Calculated properties

Crystal; Space group; System; Method; Result; expt.
AgNbO3; R3; no spin; r2SCAN meta-GGA; "density 6.73 g/cm³; cohesive energy 5.64 eV/atom"; AgNbO3 (phase not stated): density 6.8 g/cm³ (theoretical (X-ray) density)
PH2Cl; Pnma; -; r2SCAN+rVV10; "density 1.72 g/cm³; energy above competing phases 101 meV/atom; cohesive energy 2.67 eV/atom"; -
tetragonal BiCoO3; -; -; DFT (PBE); "density 7.76 g/cm³; energy above competing phases 92 meV/atom; cohesive energy 4.41 eV/atom"; -
Lu3Ni2; C2/m; -; r2SCAN meta-GGA; "density 10.38 g/cm³; energy above competing phases -1 meV/atom; cohesive energy 4.83 eV/atom; states at Fermi level 0.67 per eV per atom"; -
Ba2NiF6; I4/mmm; -; r2SCAN+rVV10; "density 5.67 g/cm³; energy above competing phases -15 meV/atom; cohesive energy 5.24 eV/atom"; -
Hg3AuO2Br; Cc; -; r2SCAN+rVV10; "density 9.63 g/cm³; energy above competing phases 177 meV/atom; cohesive energy 2.11 eV/atom"; -
ZnCoO(PO4); C2/c; -; r2SCAN+U; "density 4.50 g/cm³; energy above competing phases 58 meV/atom"; -
HoSeF; P4/nmm; -; r2SCAN meta-GGA; "density 8.38 g/cm³; energy above competing phases 41 meV/atom"; -
Li3EuAg2; P6/mmm; -; DFT (PBE); "density 5.06 g/cm³; energy above competing phases 9 meV/atom; cohesive energy 2.18 eV/atom; states at Fermi level 0.56 per eV per atom"; -
RbMn2I3Br2; C2; -; r2SCAN meta-GGA; "density 3.72 g/cm³; energy above competing phases 47 meV/atom; cohesive energy 2.87 eV/atom"; -
Tl3BSe3; P2_1/m; -; r2SCAN meta-GGA; "density 7.13 g/cm³; energy above competing phases -12 meV/atom; cohesive energy 3.26 eV/atom"; -
Er5Ga3; P6_3/mcm; -; r2SCAN meta-GGA; "density 8.63 g/cm³; energy above competing phases 31 meV/atom; states at Fermi level 0.92 per eV per atom"; -